DFT results

Neutral antisite silver on the antimony sublattice (Ag_Sb) in β-AgMgSb (24-atom cell, from the pure elements) was studied in DFT (PBE) (remark: doubtful), where its formation energy equals 0.5 eV.
A neutral W vacancy in 2H-WSe2 (space group P63/mmc) (24-atom cell, Se-rich) was studied in DFT (PBE) (remark: doubtful: it includes the strain energy of another functional's geometry), where its formation energy equals 3.0 eV.
Within PET-OMAD-S (machine-learned potential), a neutral H interstitial in TiW2B6 (space group R-3m) (36-atom cell, from the pure elements) (remark: doubtful) is found to have a formation energy of 2.1 eV.
A neutral native magnesium interstitial (Mg_i) in anti-La2O3-type Mg3Sb2 (under -1.5% of biaxial strain in the (0001) plane, 45-atom cell, Mg-rich) was studied in BLYP (remark: doubtful: it includes the strain energy of another functional's geometry), where its formation energy equals 2.0 eV.